{"compound": "Cu2AlGaS4", "space_group": "I-4", "system": "neutral Cu vacancy (site 2 of 2), 32-atom cell", "method": "DFT (r2SCAN)", "mean outward shift of the defect site's first shell of neighbours [Å]": -0.055, "largest shift of a host atom [Å]": 0.077}